SCAN+rVV10 gives Sr2TeSeV4O16 (C2/m) (remark: doubtful: the cell and its end members may not have kept one structure) an energy of mixing ΔE_mix (reference states: SrTeV2O8 and SrSeV2O8, both in space group C2/m) of 2.886 meV/atom.